crystal; system; method; remark; result
β-Si₃N₄(0001) with 6.0 × 10^14 cm⁻² NH₂ and 6.0 × 10^14 cm⁻² NH; etch step (*N)2(*NH)SiF + HF(g) + NH3(g) → (*N)(*NH)SiF2 + *NH + NH3(g) (HF breaking the Si-N back bond (to *N), with NH3 as the proton's relay), A = 1.50 nm² per surface cell; transition-state theory on RPBE//r²SCAN+rVV10; "r2SCAN+rVV10 missed its lab check on barriers; a higher saddle may lie on the way; the saddle covers only a later part of the step"; "log10(k/s⁻¹) from the adsorbed state at 25 °C -11.4; log10(k/s⁻¹) from the adsorbed state at 250 °C -1.1; log10(k/s⁻¹) from the adsorbed state at 600 °C 4.4"
α-cristobalite SiO2(101) with 4.9 single silanols per nm²; "reaction O-Ni(acac)* + N2H4 → O-Ni(NHNH2)* + Hacac (co-reactant's ligand exchange; following O-H* + Ni(acac)2 → O-Ni(acac)* + Hacac; the grafted Ni is bonded to one O and one OH of the surface), 1.63 nm² cell"; transition-state theory on rev-vdW-DF2//r²SCAN+rVV10; "r2SCAN+rVV10 missed its lab check on barriers; a spin crossing wasn't calculated; the products lie above the transition state; this method's largest rise lies between other states"; "log10(k/s⁻¹) from the adsorbed state at 100 °C 0.3; log10(k/s⁻¹) from the adsorbed state at 200 °C 3.1; log10(k/s⁻¹) from the adsorbed state at 300 °C 4.9; log10(k/s⁻¹) from the adsorbed state at 400 °C 6.2"
H-terminated Ge(111) (one H per surface Ge atom); etch step (*Ge)GeBr3 → *GeBr + GeBr2(g) (GeBr2 leaving), 1.25 nm² slab model; transition-state theory on RPBE//r²SCAN+rVV10; r2SCAN+rVV10 missed its lab check on barriers; "lg(k/s⁻¹) for surmounting the energy barrier at 25 °C -1.0; lg(k/s⁻¹) for surmounting the energy barrier at 250 °C 4.9; lg(k/s⁻¹) for surmounting the energy barrier at 600 °C 8.1"
otherwise H-covered Si(001)-2×1 with rebonded SB steps; reaction GeH3Cl(g) → GeH3* + Cl* (dissociative adsorption) at two neighbouring rebonded atoms at a step's foot (bare Si and bare Si), 4.73 nm² cell; transition-state theory on r²SCAN+rVV10; "this method missed its lab check on barriers; a lower path may exist"; "log10(k/s⁻¹) from the adsorbed state at 800 °C 11.9; log10(k/s⁻¹) from the adsorbed state at 1000 °C 12.0"